optB88-vdW//r2SCAN+rVV10 run on O-MoOF₃* product of O-H* + MoOF₄ → O-MoOF₃* + HF on hydroxylated monoclinic ZrO₂(1̄11) with 4.5 bridging OH/nm², reaction MoOF3* + H2 → MoHOF2* + HF, supercell area of 1.33 nm² (remark: not checked against measurements; the saddle may be that of another motion) finished: TS energy relative to separated reactants = 1.19 eV
r2SCAN+rVV10 run on clean Cu(111) surface, triethylaluminium adsorbed on a full inhibitor layer of aniline (bound by aniline → C6H6N* + ½ H2; 5.4 per nm²), less one molecule per cell,, supercell area of 1.48 nm² finished: nearest-neighbor distance from the molecule's Al to inhibitor C = 2.58 angstrom, precursor Al height above the top non-hydrogen atom of the undisturbed layer = 1.9 angstrom, net Bader charge on the adsorbed molecule = -0.01 e